Simulation summary

| Crystal | Symmetry | Functional | Plasma frequency [eV] | Rms Fermi velocity [×10⁵ m/s] | Resistivity times mean free path [×10⁻¹⁶ Ω m²] | Lowest plasma frequency [eV] | Highest plasma frequency [eV] | Resistivity times mean free path along best axis [×10⁻¹⁶ Ω m²] |
|---|---|---|---|---|---|---|---|---|
| YNiRuB2 | I-4m2 | DFT (r2SCAN) | 4.12 | 5.36 | 16.9 | 3.66 | 4.91 | 11.5 |